Simulation summary

formula	symmetry	system	theory	result
Cu2FeSiTe4	Fmm2	+0.8% biaxial strain in the (001) plane	SevenNet-0 (machine-learned potential)	total energy per atom referenced to zero strain 0.388 meV atom⁻¹; direction-averaged in-plane stress σip (positive for tension) 0.301 GPa
R8 Si	R-3	+0.5% biaxial strain in the (0001) plane	SCC-DFTB (tight binding)	total energy per atom referenced to zero strain 0.581 meV atom⁻¹; direction-averaged in-plane stress σip (positive for tension) 1.023 GPa
high quartz (SiO2)	-	+3% biaxial strain in the (0001) plane	PET-MAD-S 1.6 (machine-learned potential)	total energy per atom referenced to zero strain 10.97 meV atom⁻¹; direction-averaged in-plane stress σip (positive for tension) 4.337 GPa
CdZnO2	#115	+1.5% shear strain between [110] and [001]	PET-OMAD-S (machine-learned potential)	total energy per atom referenced to zero strain 0.379 meV atom⁻¹; shearing stress 0.584 GPa
LiMgN	Pnma	-4.5% biaxial strain in the (100) plane	GGA-PBEsol	total energy per atom referenced to zero strain 33.13 meV atom⁻¹; direction-averaged in-plane stress σip (positive for tension) -11.93 GPa
SnSiO4	#65	-0.5% uniaxial strain along [100]	r²SCAN	total energy per atom referenced to zero strain 0.394 meV atom⁻¹; uniaxial stress (tension positive) -2.213 GPa
palmierite-type Sr3V2O8	-	+2.4% uniaxial strain along [0001], other dimensions held	r²SCAN	total energy per atom referenced to zero strain 5.000 meV atom⁻¹; uniaxial stress (tension positive) 4.551 GPa
NaHSeO4	#14	+2.4% uniaxial strain along [001], other dimensions held	r²SCAN	total energy per atom referenced to zero strain 0.596 meV atom⁻¹; uniaxial stress (tension positive) 0.998 GPa
GaAlSb2	#156	+1.5% uniaxial strain along [1-100], other dimensions held	PET-OMat-S+D3(BJ) (machine-learned potential)	total energy per atom referenced to zero strain 1.897 meV atom⁻¹; uniaxial stress (tension positive) 1.380 GPa
InP	-	+2% biaxial strain in the (001) plane, other dimensions held	CHGNet 0.3.0 (machine-learned potential)	total energy per atom referenced to zero strain 6.470 meV atom⁻¹; direction-averaged in-plane stress σip (positive for tension) 1.840 GPa
SnSiGe2	#160	+1.6% uniaxial strain along [0001], other dimensions held	GFN1-xTB (tight binding)	total energy per atom referenced to zero strain 2.459 meV atom⁻¹; uniaxial stress (tension positive) 1.826 GPa
Zn3Bi2S2Cl8	#12	-1.5% biaxial strain in the (001) plane	MACE-MPA-0+D3(BJ) (machine-learned potential)	total energy per atom referenced to zero strain 2.437 meV atom⁻¹; direction-averaged in-plane stress σip (positive for tension) -1.121 GPa